Simulation summary

| Formula | Space group | Case | Functional | Result |
|---|---|---|---|---|
| Al2 Mg1 Se4 | I-42m | Cl_{Se}, 1 out of 20 | DFT (PBEsol) | substitution energy 0.97 eV |
| Ag2 Mg1 Sr1 Zn2 | P-3m1 | (10-10) slab, 11.7 Å slab | BEEF-vdW | work function 4.11 eV |
| Nb1 Ni1 Ta1 | Fddd | - | HSE06 hybrid DFT | density of states within about 0.4 eV of the Fermi level 0.798 states/eV per atom |
| Pd1 Zn8 Zr3 | Cm | - | BEEF-vdW | density of states within about 0.4 eV of the Fermi level 0.617 states/eV per atom |